First-principles data

monoclinic La<sub>4</sub>Se<sub>3</sub>SO<sub>4</sub> (space group Cm) by PBEsol => mixing energy relative to LaSO and LaSeO in the Cmce structure 3.930 meV/atom
tetragonal V-Mo-Pt compound V<sub>4</sub>MoPt<sub>5</sub> (space group P4/mmm), (110) slab, 7.6 Å film by HSEsol (remark: doubtful: it includes the strain energy of another functional's geometry) => surface energy per unit area 3.14 J m-2
orthorhombic Y-Cu-Ga compound YCu<sub>3</sub>Ga<sub>2</sub> (space group Cmmm), substitutional silver impurity at the copper site (Ag<sub>Cu</sub>) (8-fold site), 1 in 18 by HSE06 => DOS near E<sub>F</sub> (about ±0.4 eV) 0.309 states/eV per atom
orthorhombic lutetium tin oxide (Lu<sub>5</sub>Sn<sub>3</sub>O) (space group Fmmm), substitutional phosphorus impurity at the oxygen site (P<sub>O</sub>), 1 in 4 by r²SCAN => a 11.30 Å, length of lattice vector b 11.29 Å, c-axis lattice parameter 13.78 Å, mean dopant–neighbour distance over the 4 closest atoms 2.479 Å, ΔV<sub>atom</sub>/V<sub>atom</sub> 2.428 %
monoclinic calcium magnesium niobium oxide (Ca<sub>3</sub>Mg<sub>2</sub>NbO<sub>6</sub>) (space group C2) by WC (remark: doubtful: it includes the strain energy of another functional's geometry) => mixing energy relative to Mg<sub>5</sub>NbO<sub>6</sub> and Ca<sub>5</sub>NbO<sub>6</sub> in the C2/m structure 31.60 meV/atom
orthorhombic CuCrO<sub>4</sub> (cupric chromate) (space group Cmcm) by PBEsol+DMFT => maximum long-time d-shell magnetic moment in the paramagnetic phase 0.874 μ_B, largest instantaneous d-shell magnetic moment 1.669 μ_B
La2OSe2 (space group Cmc21), (100) surface, 8.3 Å film by r²SCAN => surface energy per unit area 0.85 J m-2
AgTeI (space group C2/m), (010) surface, 6.3 Å film by PBEsol => work function Φ 5.32 eV